Within LAK ΔSCF on r2SCAN geometries, an O atom (of a hydroxyl; neighbours Ga at 1.95 Å (which has 4 O), Zn at 2.05 Å (4 O), Zn at 2.11 Å (4 O); H at 1.021 Å; 1.02 Å from the defect) at an O vacancy holding two H (charge +2; as one H on metal and a hydroxyl; the missing O was bonded to 2 In and 2 Zn; nearest metals In at 2.1 Å, In at 2.1 Å, Zn at 2.2 Å, Zn at 2.5 Å and Ga at 3.4 Å) in amorphous InGaZnO4 generated with a cooling rate of 3 K/ps (remark: a learned potential made the glass; without the cell's charged background, about 0.2 eV higher per unit of positive charge) is found to have an O 1s BE shift vs. mean O BE of the defect-free film of 1.50 eV. Within r2SCAN ΔSCF, an O atom (neighbours Ga at 1.79 Å (which has 4 O), Zn at 1.94 Å (4 O), Ga at 2.00 Å (4 O); 2.64 Å from the defect) at interstitial H (charge -1; as H on metal; nearest metals Ga at 1.6 Å, Ga at 2.7 Å, Zn at 2.7 Å, Zn at 3.0 Å and Zn at 3.3 Å) in a-In–Ga–Zn–O with cation ratio In:Ga:Zn = 1:2:1 (remark: not checked against measurements; a learned potential made the glass; usually not the lowest form at this charge; without the cell's charged background, about 0.2 eV higher per unit of positive charge) is found to have an O 1s BE shift vs. mean O BE of the defect-free film of -0.06 eV. An O atom (neighbours Ga at 1.87 Å (which has 4 O), Ga at 1.91 Å (3 O), In at 2.20 Å (6 O); 1.95 Å from the defect) at an O vacancy holding one H (charge -1; as H on metal; the missing O was bonded to 3 Ga; nearest metals Ga at 1.6 Å, Ga at 1.8 Å, Ga at 2.5 Å, Ga at 3.4 Å and Ga at 3.6 Å) in amorphous In-Ga-O with In:Ga = 1:5 was studied in HSE06 ΔSCF on r2SCAN geometries (remark: not checked against measurements; a learned potential made the glass; metals trap two of the electrons, and in HSE06 such forms are almost never as stable as charge +1; without the cell's charged background, about 0.2 eV higher per unit of positive charge), where its O 1s BE shift vs. mean O BE of the defect-free film equals -0.99 eV. Lu on Hf's site next to W on Hf's site in monoclinic HfO2 [P21/c] (charge +1, atom: O with 1 W at 1.86 Å, 1 Hf at 2.19 Å and 1 Lu at 2.35 Å, 1.9 Å from the defect) was studied in HSE06 ΔSCF on r2SCAN geometries (remark: such values missed their lab check), where its oxygen 1s core-electron binding energy minus its value at the same site in the defect-free lattice equals 0.89 eV and its O 1s XPS chemical shift vs. the mean of all oxygen sites in the defect-free crystal equals 0.63 eV. Within r2SCAN ΔSCF on HSE06 geometries, an O atom (bonded to 3 Zr at 2.03 to 2.22 Å; 1.6 Å from the defect's centre; 1.9 Å into the amorphous ZrO2 from the interface) at an O vacancy (charge +2; 2.8 Å into the amorphous ZrO2 from the interface) in a stack of a-ZrO2-coated a-SiO2 (remark: atoms' shifts narrowly missed their lab check; one small model of the interface; includes a wider rearrangement of the stack; atoms move off their sites) is found to have an O 1s binding energy shift relative to the average inside the defect-free amorphous ZrO2 of 0.50 eV. Within r2SCAN ΔSCF, an O atom (of a hydroxyl; neighbours Ga at 2.08 Å (which has 6 O), In at 2.11 Å (5 O), In at 2.46 Å (5 O); H at 0.969 Å; 0.97 Å from the defect) at interstitial H (charge -1; as a hydroxyl; nearest metals In at 2.4 Å, Ga at 2.5 Å, Ga at 2.7 Å, In at 2.8 Å and In at 2.8 Å) in amorphous In-Ga-Zn oxide (In:Ga:Zn = 1:4:1) (remark: a learned potential made the glass; metals trap two of the electrons, and in HSE06 such forms are almost never as stable as charge +1; includes a lasting rearrangement of the glass; without the cell's charged background, about 0.2 eV higher per unit of positive charge) is found to have an O 1s BE shift vs. mean O BE of the defect-free film of 0.90 eV. An O atom (of a hydroxyl; neighbours In at 2.17 Å (which has 6 O), In at 2.18 Å (6 O), Zn at 2.19 Å (4 O); H at 0.970 Å; 0.97 Å from the defect) at an O vacancy holding two H (charge +2; as one H on metal and a hydroxyl; the missing O was bonded to 1 In and 3 Zn; nearest metals Zn at 1.7 Å, In at 1.9 Å, Zn at 2.2 Å, Zn at 2.7 Å and In at 3.3 Å) in amorphous In-Zn-O with In:Zn = 1:2 was studied in r2SCAN ΔSCF (remark: a learned potential made the glass; without the cell's charged background, about 0.2 eV higher per unit of positive charge), where its O 1s BE shift vs. mean O BE of the defect-free film equals 1.95 eV. An O atom (bonded to 3 Al at 1.75 to 1.84 Å; 1.7 Å from the defect's centre; 2.2 Å into the amorphous Al2O3 from the interface) at an O vacancy (charge +2; 1.7 Å into the amorphous Al2O3 from the interface) in a stack of Al2O3 on In0.5Ga0.5As(001) (cation-term.) was studied in HSE06 ΔSCF (remark: atoms' shifts narrowly missed their lab check; one small model of the interface; the alloy is an ordered stand-in), where its O 1s binding energy shift relative to the average inside the defect-free amorphous Al2O3 equals 1.51 eV.